compound, symmetry, theory, E_f [eV atom⁻¹], experiment
epsilon-FeSi, P213, PBE+D3, -0.64, formation enthalpy -75 kJ/mol
LuPd3 intermetallic, Pm-3m, PBE, -0.88, -
rubidium carbonate, P21/c, LAK, -1.92, formation enthalpy -1179 kJ/mol (298 K)
double perovskite cesium sodium iron chloride, Fm-3m, PBE, -1.54, -